Computed values

PET-OMAD-S (machine-learned potential) run on TiSiO4(010) (Cmmm, No. 65), film 9.4 angstroms in thickness finished: E_surf = 1.30 J/m²